First-principles data

When the Ni₆GaSi(113) surface (P4/mmm) is calculated with r²SCAN, the surface energy γ is 2.16 J/m2. We ran r²SCAN on RhGa2Si2 (C2/m) and found that its formation enthalpy is -0.24 eV atom⁻¹. We ran HSE on Sr₂Cu₂ZrS₅ (C2/m) and found that its theoretical smallest direct gap is 1.14 eV. When Ca3Bi2O (Cmcm) is calculated with r2SCAN+rVV10, the mean atomic volume is 26.3 Å3/atom.